First-principles data

DFT-r2SCAN run on PbSc2RuO6 [R3, rhombohedral], biaxially strained by -1% in the (0001) plane finished: net moment = 0.20 μB/atom
DFT-HSE06 run on SnSiO4 [Pmmm, orthorhombic] finished: calculated band gap = 3.83 eV